1. surface reaction CHCHCHC_ads → CCHCHC_ads + H_ads on single-crystal Ru(0001): harmonic transition-state theory on r2SCAN+rVV10//rev-vdW-DF2 (remark: the same calculation in rev-vdW-DF2 missed its lab check on barriers) decadic logarithm of the forward rate coefficient in s⁻¹ at 200 °C 10.8, decadic logarithm of the forward rate coefficient in s⁻¹ at 300 °C 11.2, decadic logarithm of the forward rate coefficient in s⁻¹ at 400 °C 11.5, log10 kb (s⁻¹ per site, unit coverages) at 300 °C 8.0
2. the reaction Al(N(CH3)2)3I* → Al(N(CH3)2)2I* + N(CH3)2* on Al-terminated Al3Ta(110): harmonic transition-state theory on rev-vdW-DF2 (remark: this method missed its lab check on barriers; the barrier may be too low, as DFT didn't follow the whole path) decadic logarithm of the forward rate coefficient in s⁻¹ at 200 °C 10.5, decadic logarithm of the forward rate coefficient in s⁻¹ at 300 °C 10.9, decadic logarithm of the forward rate coefficient in s⁻¹ at 400 °C 11.1, log10 kb (s⁻¹ per site, unit coverages) at 300 °C 0.3
3. the reaction Mo(CH2CHCH2)Cp(CO)* → Mo(CH2CHCH2)(CO)* + (Cp)* on Mo(321): harmonic transition-state theory on RPBE//rev-vdW-DF2 (remark: the saddle is mainly another motion than the bond's breaking) decadic logarithm of the forward rate coefficient in s⁻¹ at 200 °C 11.1, decadic logarithm of the forward rate coefficient in s⁻¹ at 300 °C 11.4, decadic logarithm of the forward rate coefficient in s⁻¹ at 400 °C 11.6, log10 kb (s⁻¹ per site, unit coverages) at 300 °C 2.0
4. reaction Ti(N(CH3)2)2Cl2* → Ti(N(CH3)2)2Cl* + Cl* on Al-terminated γ-TiAl(110): harmonic transition-state theory on RPBE//rev-vdW-DF2 decadic logarithm of the forward rate coefficient in s⁻¹ at 200 °C 8.4, decadic logarithm of the forward rate coefficient in s⁻¹ at 300 °C 9.3, decadic logarithm of the forward rate coefficient in s⁻¹ at 400 °C 9.9, log10 kb (s⁻¹ per site, unit coverages) at 300 °C 7.1, log10 γ at 300 °C, γ = reaction probability per gas-surface collision -9.5
5. surface reaction SiClI3_ads → SiI3_ads + Cl_ads on CoSi(100), Co/Si termination: harmonic transition-state theory on r2SCAN+rVV10//rev-vdW-DF2 (remark: the same calculation in rev-vdW-DF2 missed its lab check on barriers; an adsorbate has partly split; the slab's lower magnetic state isn't used) decadic logarithm of the forward rate coefficient in s⁻¹ at 200 °C -0.3, decadic logarithm of the forward rate coefficient in s⁻¹ at 300 °C 2.0, decadic logarithm of the forward rate coefficient in s⁻¹ at 400 °C 3.5
6. H loss from adsorbed MoO(NH2)(OH) to give MoO(NH)(OH)* and H* on β-Mo2N(001) with Mo/N termination: harmonic transition-state theory on optB88-vdW//rev-vdW-DF2 (remark: the same calculation in rev-vdW-DF2 missed its lab check on barriers; the program warned about an electronic state) decadic logarithm of the forward rate coefficient in s⁻¹ at 200 °C 0.0, decadic logarithm of the forward rate coefficient in s⁻¹ at 300 °C 2.4, decadic logarithm of the forward rate coefficient in s⁻¹ at 400 °C 4.1, log10 kb (s⁻¹ per site, unit coverages) at 300 °C 1.0
7. CH3N_ad → CH3_ad + N_ad on TaN(10-11) (ε phase, N termination): harmonic transition-state theory on rev-vdW-DF2 (remark: this method missed its lab check on barriers) decadic logarithm of the forward rate coefficient in s⁻¹ at 200 °C -2.3, decadic logarithm of the forward rate coefficient in s⁻¹ at 300 °C 0.4, decadic logarithm of the forward rate coefficient in s⁻¹ at 400 °C 2.3, log10 kb (s⁻¹ per site, unit coverages) at 300 °C -2.9
8. reaction C6H6* → cyclo[CCHCHCHCHCH]* + H* on Si-terminated C54-TiSi2(111) precovered with 18.4 Si per nm², simulation cell of 1.36 nm² in the surface plane: harmonic transition-state theory on rev-vdW-DF2 (remark: this method missed its lab check on clean surfaces' barriers; the surface itself rearranges; the layer rearranges into a lower form than its reference; an adsorbed state may be short-lived; the layer is metastable; only an estimate, as no saddle converged) decadic logarithm of the forward rate coefficient in s⁻¹ at 200 °C 8.2, decadic logarithm of the forward rate coefficient in s⁻¹ at 300 °C 9.3, decadic logarithm of the forward rate coefficient in s⁻¹ at 400 °C 10.1, log10 kb (s⁻¹ per site, unit coverages) at 300 °C -3.2
9. reaction Ti(CH3CH(CH3)OH)(CH3CH(CH3)O)3N* → Ti(CH3CH(CH3)O)3N* + CH3CH(CH3)OH* on N/Ti-terminated TiN(100): harmonic transition-state theory on RPBE//rev-vdW-DF2 decadic logarithm of the forward rate coefficient in s⁻¹ at 200 °C 11.7, decadic logarithm of the forward rate coefficient in s⁻¹ at 300 °C 12.0, decadic logarithm of the forward rate coefficient in s⁻¹ at 400 °C 12.3, log10 kb (s⁻¹ per site, unit coverages) at 300 °C 9.2
10. adsorbed NH3 + adsorbed F → adsorbed NH2 + adsorbed HF on Si-terminated CoSi2(111): harmonic transition-state theory on r2SCAN+rVV10//rev-vdW-DF2 (remark: the same calculation in rev-vdW-DF2 missed its lab check on barriers; a lower minimum lies just before the saddle) log10 of the site-normalized forward rate constant in s⁻¹ at unit coverages, 200 °C -0.9, log10 of the site-normalized forward rate constant in s⁻¹ at unit coverages, 300 °C 1.5, log10 of the site-normalized forward rate constant in s⁻¹ at unit coverages, 400 °C 3.2
11. the reaction Hf(N(CH3)2)* → Hf* + N(CH3)2* on Hf/N-terminated HfN(100): harmonic transition-state theory on RPBE//rev-vdW-DF2 (remark: the program warned about an electronic state) decadic logarithm of the forward rate coefficient in s⁻¹ at 200 °C 0.6, decadic logarithm of the forward rate coefficient in s⁻¹ at 300 °C 2.7, decadic logarithm of the forward rate coefficient in s⁻¹ at 400 °C 4.2, log10 kb (s⁻¹ per site, unit coverages) at 300 °C 6.7
12. reaction TiCpCl3* + H* → TiCl3* + CpH* on Si-terminated TiSi(210) (axes b < c < a): harmonic transition-state theory on rev-vdW-DF2 (remark: this method missed its lab check on barriers; the saddle is only one stage's, and another may be higher; a lower path, on which other bonds change too, may exist; a much lower path may exist; DFT didn't follow the whole path) log10 of the site-normalized forward rate constant in s⁻¹ at unit coverages, 200 °C -1.0, log10 of the site-normalized forward rate constant in s⁻¹ at unit coverages, 300 °C 1.5, log10 of the site-normalized forward rate constant in s⁻¹ at unit coverages, 400 °C 3.3, log10 kb (s⁻¹ per site, unit coverages) at 300 °C 5.0